Calculated properties

| compound | space group | case | method | result |
|---|---|---|---|---|
| YLaBC2 | I4mm | (100)-oriented surface, 9.4 Å thin film | DFT-PBEsol | DOS near EF (about ±0.2 eV) 0.568 states/eV per atom |
| Ca2Pd3AuGa4 intermetallic | P-4m2 | - | hybrid DFT (HSE06) | DOS near EF (about ±0.4 eV) 0.434 states/eV per atom |
| Zn2Cd2Se3Te | C2 | - | rMS-RPBEl | theoretical width of the largest electronic gap close to EF 1.063 eV; theoretical energy gap between occupied and unoccupied states 1.063 eV |
| Ge2Si10H3 | - | two-dimensional structure, Cl substitution at the outermost H sites | DFT-PBEsol | theoretical band gap 0.48 eV |
| rubidium copper zirconium sulfide (Rb2Cu2ZrS4) | P-1 | strontium substitutional on rubidium, 1 out of 6 | DFT (r2SCAN) | unit-cell edge length a 3.814 angstrom; b-axis lattice constant 7.298 angstrom; unit-cell edge length c 7.581 angstrom; average of the 13 shortest interatomic distances from the doping site 3.415 angstrom; volume change per atom -2.427 % |
| alumina | C2/c | (010)-oriented surface, 8.6 Å thin film | r2SCAN+D3(BJ)-ATM | ionisation energy 7.31 eV |
| calcium platinum hydride (CaPtH4) | Immm | (100)-oriented surface, 9.6 Å thin film | TM | conduction band minimum below the vacuum level 3.58 eV |
| hafnium selenide (Hf2Se3) | P21/m | - | DFT (r2SCAN) | V/N 23.2 Å³/atom |